Ba2AuP (space group No. 225) was studied in r2SCAN+rVV10 for the defects, against the other code's G0W0 band edges, where its p-type Fermi-level pinning energy relative to the G₀W₀ valence band maximum equals 0.85 eV and its n-type pinning energy below the G0W0 conduction band minimum equals -0.38 eV.
Within r2SCAN for the defects, against the other code's G0W0 band edges, Mg2ZnN2 (space group No. 139) is found to have a p-type Fermi-level pinning energy relative to the G₀W₀ valence band maximum of 0.31 eV and an n-type pinning energy below the G0W0 conduction band minimum of -1.22 eV.
BaCdOS (space group No. 186) was studied in r2SCAN for the defects, against the other code's G0W0 band edges, where its p-type Fermi-level pinning energy relative to the G₀W₀ valence band maximum equals 1.69 eV and its n-type pinning energy below the G0W0 conduction band minimum equals -0.52 eV.
Si2ON2 (space group Cmc21) was studied in r2SCAN for the defects, against the other code's G0W0 band edges, where its p-type Fermi-level pinning energy relative to the G₀W₀ valence band maximum equals 2.27 eV and its n-type pinning energy below the G0W0 conduction band minimum equals 1.45 eV.
Within r2SCAN+rVV10 for the defects, against the other code's G0W0 band edges, SrPb4Se5 (space group No. 87) is found to have a p-type Fermi-level pinning energy relative to the G₀W₀ valence band maximum of 0.19 eV and an n-type pinning energy below the G0W0 conduction band minimum of -0.22 eV.
Within r2SCAN+rVV10 for the defects, against the other code's G0W0 band edges, KYCd2Te4 (space group No. 164) is found to have a p-type Fermi-level pinning energy relative to the G₀W₀ valence band maximum of 0.58 eV and an n-type pinning energy below the G0W0 conduction band minimum of 0.09 eV.
Within r2SCAN+rVV10 for the defects, against the other code's G0W0 band edges, MgPo (space group No. 166) is found to have a p-type Fermi-level pinning energy relative to the G₀W₀ valence band maximum of 0.25 eV and an n-type pinning energy below the G0W0 conduction band minimum of -0.51 eV.